Q: What does r2SCAN meta-GGA give for the F_O–V_O center in cubic Sc₂O₃ (Ia3̄) (charge -1) (remark: such values missed their lab check, which had only other elements)?
A: The initial-state Sc 2p binding-energy shift from the perfect crystal (one atom 3.6 Å from the defect's centre) is 0.07 eV, the initial-state Sc 2p binding-energy shift from the perfect crystal (one atom 3.7 Å from the defect's centre) is -0.99 eV, the initial-state Sc 2p binding-energy shift from the perfect crystal (one atom 4.1 Å from the defect's centre) is -0.80 eV and the initial-state Sc 2p binding-energy shift from the perfect crystal (one atom 4.7 Å from the defect's centre) is -0.81 eV.